| Compound | Symmetry | System | Functional | Result |
|---|---|---|---|---|
| tetragonal ordered InP₀.₈Sb₀.₂ | I4̄m2 | -2% isotropic strain within the (001) plane | PET-OMAD-S (machine-learned potential) | lowest optical phonon at the zone centre (negative if imaginary) 37.15 cm⁻¹ |
| trigonal Sr₃Ga₃Ge₂SbO₁₄ | P321 | +1.5% isotropic strain within the (0001) plane | r2SCAN | lowest optical phonon at the zone centre (negative if imaginary) 45.33 cm⁻¹; mean electronic relative permittivity 3.235; long-wavelength refractive index (mean over directions) 1.799; birefringence (extraordinary less ordinary index) 0.012 |